First-principles data

* BP, nanosheet: DFT (LDA) electron affinity 4.58 eV
* orthorhombic PtZrSi (Pnma, orthorhombic), (001) in-plane biaxial strain of +3%, no out-of-plane cell relaxation: PBE0+D3(BJ)-ATM calculated band gap 0.00 eV